epsilon-zinc dihydroxide by G₀W₀@r²SCAN → r2SCAN-based G0W0 direct–fundamental gap difference 0.00 eV